VNi₄Ga (P1̄) / r2SCAN / bulk modulus: 211 GPa
TaCrB₄ (P6/mmm), cobalt-for-chromium substitution (CoCr), 1-in-4 replacement / HSE06 (remark: doubtful) / substitution energy: 0.88 eV
ThPtAl (P31m), neutral thorium vacancy (VTh), 54-atom host supercell / PBEsol / density of states within about 0.4 eV of the Fermi level: 0.540 states/eV per atom
ordered Mg₀.₂₅Cd₀.₇₅Te (Cm), aluminum-for-cadmium substitution (AlCd) (site 2 of 3), 1-in-12 replacement / r2SCAN / lattice constant a: 16.98 Å / lattice constant b: 4.682 Å / lattice constant c: 7.944 Å / mean distance from the doped site to its 4 nearest neighbours: 2.707 Å / change in volume per atom: -0.245 %